DFT results

compound; system; theory; remark; result
S at the [1-10]-tilt Σ11 (113) symmetric grain boundary in fcc Ir; dopant on Ir site, 2.72 dopant atoms/nm²; PBEsol + SOC + Landauer transport; "the same calculation in r2SCAN missed its lab check on pure metals' clean boundaries; may not be converged"; "Δγ_GB (specific resistance change from the clean GB) 0.136 fΩ m²; resistance-area product 0.464 fΩ m²; 1 − T̄ (T̄ = mean electron transmission probability) 47.3 %; ballistic Landauer conductance per unit area 1.020 ×10¹⁵ S/m²"
Ti-decorated (21-31) twin boundary of hcp-Ru; dopant on Ru site, 1.07 dopant atoms/nm²; PBEsol + Landauer transport; "the same calculation in r2SCAN missed its lab check on pure metals' clean boundaries; may not be converged"; "Δγ_GB (specific resistance change from the clean GB) 0.026 fΩ m²; resistance-area product 0.793 fΩ m²; 1 − T̄ (T̄ = mean electron transmission probability) 54.5 %; ballistic Landauer conductance per unit area 0.6873 ×10¹⁵ S/m²"
carbon at an asymmetric Σ75 (3 -4 0)/(2 -11 10) grain boundary with a misorientation of 52.2° in CsCl-type NiAl; lowest arrangement found, 3.25 solute atoms per nm²; r2SCAN + Landauer transport; "this method missed its lab check on pure metals' clean boundaries; the solute changed the boundary's structure; may not be converged"; "Δγ_GB (specific resistance change from the clean GB) 0.119 fΩ m²; resistance-area product 0.841 fΩ m²; mean electron reflection probability for incidence from the (3 -4 0) grain 46.2 %; mean electron reflection probability for incidence from the (2 -11 10) grain 46.7 %; ballistic Landauer conductance per unit area 0.5520 ×10¹⁵ S/m²"
silver on the Sc sublattice at the Σ5 (210)[001] symmetric tilt grain boundary in L1₂-ordered Al3Sc; boundary loaded with 0.89 solute atoms per nm²; LAK + Landauer transport; "the same calculation in r2SCAN missed its lab check on pure metals' clean boundaries; may not be converged"; "Δγ_GB (specific resistance change from the clean GB) 0.21 fΩ m²; resistance-area product 1.77 fΩ m²; 1 − T̄ (T̄ = mean electron transmission probability) 50.5 %; ballistic Landauer conductance per unit area 0.2845 ×10¹⁵ S/m²"
Al-decorated Σ3 (112)[1-10] coherent twin boundary of bcc Mo; dopant on Mo site, 1.37 dopant atoms/nm²; LAK + Landauer transport; "the same calculation in r2SCAN missed its lab check on pure metals' clean boundaries; the solute hardly binds there; the solute's site lies off the boundary plane; may not be converged"; "Δγ_GB (specific resistance change from the clean GB) 0.103 fΩ m²; resistance-area product 0.779 fΩ m²; 1 − T̄ (T̄ = mean electron transmission probability) 47.3 %; ballistic Landauer conductance per unit area 0.6075 ×10¹⁵ S/m²"
W-on-Si substitutional defect at a C11b MoSi2 (112)/[1-10] symmetric tilt boundary; boundary loaded with 1.22 solute atoms per nm²; LAK + Landauer transport; "the same calculation in r2SCAN missed its lab check on pure metals' clean boundaries; may not be converged; sensitive to the cell, as the crystal has few channels"; "Δγ_GB (specific resistance change from the clean GB) -5 fΩ m²; resistance-area product 11.4 fΩ m²; 1 − T̄ (T̄ = mean electron transmission probability) 57.0 %; ballistic Landauer conductance per unit area 0.05008 ×10¹⁵ S/m²"
RuAl (CsCl structure) Σ3 (112)[1-10] STGB containing S substituted for Ru; boundary loaded with 1.15 solute atoms per nm²; r2SCAN + Landauer transport; "this method missed its lab check on pure metals' clean boundaries; may not be converged"; "Δγ_GB (specific resistance change from the clean GB) 0.263 fΩ m²; resistance-area product 0.918 fΩ m²; 1 − T̄ (T̄ = mean electron transmission probability) 55.6 %; ballistic Landauer conductance per unit area 0.6049 ×10¹⁵ S/m²"
Ta at the Σ5 (210)[001] symmetric tilt grain boundary in fcc Cu; substituting for Cu, 7.0 solute atoms per nm²; PBEsol + Landauer transport; "the same calculation in r2SCAN missed its lab check on pure metals' clean boundaries; may not be converged"; "Δγ_GB (specific resistance change from the clean GB) 0.805 fΩ m²; resistance-area product 0.944 fΩ m²; 1 − T̄ (T̄ = mean electron transmission probability) 52.2 %; ballistic Landauer conductance per unit area 0.5537 ×10¹⁵ S/m²"
Σ75 52.2° asymmetric (3 -4 0)/(2 -11 10) GB in fcc Rh with segregated Cl; lowest arrangement found, 3.69 solute atoms per nm²; r2SCAN + Landauer transport; "this method missed its lab check on pure metals' clean boundaries; the solute changed the boundary's structure"; "Δγ_GB (specific resistance change from the clean GB) 0.103 fΩ m²; resistance-area product 0.517 fΩ m²; mean electron reflection probability for incidence from the (3 -4 0) grain 54.9 %; mean electron reflection probability for incidence from the (2 -11 10) grain 54.4 %; ballistic Landauer conductance per unit area 1.056 ×10¹⁵ S/m²"
tantalum substituted on the Cu sublattice at the symmetric (101)[010] tilt grain boundary in θ-CuAl2; boundary loaded with 1.08 solute atoms per nm²; PBEsol + Landauer transport; "the same calculation in r2SCAN missed its lab check on pure metals' clean boundaries; a lower structure of the clean boundary exists; may not be converged"; "Δγ_GB (specific resistance change from the clean GB) 0.206 fΩ m²; resistance-area product 0.843 fΩ m²; 1 − T̄ (T̄ = mean electron transmission probability) 46.0 %; ballistic Landauer conductance per unit area 0.5461 ×10¹⁵ S/m²"
Mn occupying Si sites at the (011) twin plane in C54 TiSi2; 0.88 solutes/nm², a < b < c setting; r2SCAN + Landauer transport; "this method missed its lab check on pure metals' clean boundaries; what a magnetic solute adds depends strongly on the functional; the functionals differ on the solute's moment; may not be converged"; "Δγ_GB (specific resistance change from the clean GB) 0.244 fΩ m²; resistance-area product 1.07 fΩ m²; 1 − T̄ (T̄ = mean electron transmission probability) 39.6 %; ballistic Landauer conductance per unit area 0.3696 ×10¹⁵ S/m²"
C substituting for Si at the (011) twin boundary in MnP-type NiSi; 3.01 solute atoms per nm²; r2SCAN + Landauer transport; "this method missed its lab check on pure metals' clean boundaries; may not be converged"; "Δγ_GB (specific resistance change from the clean GB) 0.060 fΩ m²; resistance-area product 1.90 fΩ m²; 1 − T̄ (T̄ = mean electron transmission probability) 51.7 %; ballistic Landauer conductance per unit area 0.2720 ×10¹⁵ S/m²"